First-principles data

SnGeS2TeSe, sheet / PET-MAD-S 1.6 (machine-learned potential) / energy of mixing from SnGeS2Se2 and SnGeS2Te2 as such sheets 7.330 meV/atom